{"compound": "CsMgScSe2S", "space_group": "Cmcm", "system": "(010) surface", "method": "r2SCAN+rVV10", "ionisation potential from a semi-local functional [eV]": 3.40, "electron affinity Eea calculated with a semilocal XC functional [eV]": 1.21}
{"compound": "LiZnInS3", "space_group": "R3m", "method": "DFT-r2SCAN", "theoretical bandgap [eV]": 2.47}
{"compound": "Ba₈MgSc₃Nb₄O₂₄", "space_group": "Pm3̄m", "method": "DFT-r2SCAN", "bulk modulus K [GPa]": 152}
{"compound": "V₄Pd₂C₃", "space_group": "P3̄m1", "method": "DFT (LDA)", "total magnetic moment per atom [μB/atom]": 0.00}
{"compound": "NaLi₂CaAlSiN₄", "space_group": "Pc", "method": "DFT-r2SCAN", "volumetric mass density [g/cm³]": 2.88, "E_compound − E_competing phases [meV atom⁻¹]": 25, "E_coh per atom [eV/atom]": 4.45}
{"compound": "Ca₃MgCdO₅", "space_group": "I4mm", "method": "DFT-r2SCAN", "theoretical smallest valence-to-conduction band separation at the same k-point [eV]": 2.46}
{"compound": "BaYZnFeO5", "space_group": "P4mm", "system": "ion: H, by: interstitial, directions: 1", "method": "HSE06 (on a learned potential's structures, which DFT didn't relax again where its forces were small, with any size correction from that potential's own relaxations, and in HSE06's lattice)", "remark": "here with no correction for the supercell's size", "HSE06 diffusion barrier for interstitial hydrogen along the most favourable path [eV]": 0.3}
{"compound": "LuCuSe2", "space_group": "Pnma", "method": "DFT-r2SCAN", "r2SCAN high-frequency relative permittivity": 8.07}
{"compound": "Na₁₅CuSi₁₆O₁₆N₁₆", "space_group": "P1", "method": "DFT-r2SCAN", "mean atomic volume [Å^3/atom]": 11.5}
{"compound": "Si3O3N2", "space_group": "Ima2", "system": "(110) surface", "method": "DFT-r2SCAN", "surface energy σ [J m-2]": 2.14}
{"compound": "RbGaSi₂S₆", "space_group": "P1", "system": "Zn atom occupying a Ga lattice site", "method": "r2SCAN, against HSE06's band edges", "donor ionisation energy (EC − ED) [eV]": 3.37, "EA − EV [eV]": 0.98, "deepest defect level measured from the nearest band edge [eV]": 0.98, "defect emission peak energy [eV]": 2.88, "classical barrier for nonradiative carrier capture [eV]": 3.65}
{"compound": "Na2ZnGeO4", "space_group": "Pc", "method": "DFT-r2SCAN", "bulk modulus K [GPa]": 78}
{"compound": "Nb₃C₂S₂", "space_group": "P3̄m1", "method": "DFT-r2SCAN", "formation energy per atom [eV/atom]": -0.87}
{"compound": "CsTi₄O₈", "space_group": "C2/m", "method": "DFT-r2SCAN", "mean specific surface energy of the Wulff polyhedron [J m-2]": 0.51, "Wulff area fraction of the main facet family [%]": 45, "flatness of the equilibrium crystal habit": 2.35, "elongation of the equilibrium crystal habit": 1.52, "Wulff crystal sphericity": 0.76, "formation energy E_f of 5 nm NPs [eV/atom]": -3.106}
{"compound": "Sc₅SeS₅", "space_group": "C2/m", "method": "r2SCAN+rVV10", "formation energy per atom [eV/atom]": -2.15}
{"compound": "Mo₃Ga₂B₄", "space_group": "Immm", "method": "DFT-r2SCAN", "total magnetic moment per atom [μB/atom]": 0.00}
{"compound": "Sr₂Ir₆TlGe₂Si₂As₂", "space_group": "I4/mmm", "method": "DFT-r2SCAN", "formation energy per atom [eV/atom]": -0.63}
{"compound": "Lu₂YO₃(OH)Se", "space_group": "R3̄m", "method": "optB86b-vdW", "volumetric mass density [g/cm³]": 7.59, "E_compound − E_competing phases [meV atom⁻¹]": 22}
{"compound": "Hg3Ga2S6", "space_group": "P21", "system": "no spin", "method": "DFT-r2SCAN", "mean atomic volume [Å^3/atom]": 23.8}
{"compound": "Li2MgZn5In10Te4Se18", "space_group": "C2", "method": "r2SCAN+rVV10", "volumetric mass density [g/cm³]": 5.13, "E_compound − E_competing phases [meV atom⁻¹]": 55, "E_coh per atom [eV/atom]": 3.19}
{"compound": "La₂YTaO₇", "space_group": "Cmcm", "method": "DFT-PBEsol", "formation energy per atom [eV/atom]": -3.39}
{"compound": "CsZr₆C₄Sb₃", "space_group": "R3̄m", "method": "DFT-r2SCAN", "rigidity modulus [GPa]": 39, "Young's modulus E [GPa]": 95}
{"compound": "AgCuZnSnTe4", "space_group": "I-4", "system": "(121) surface", "method": "r2SCAN+rVV10", "surface energy σ [J m-2]": 0.48}
{"compound": "Cu₄S₃", "space_group": "P6₃/m", "method": "DFT-r2SCAN", "total magnetic moment per atom [μB/atom]": 0.00}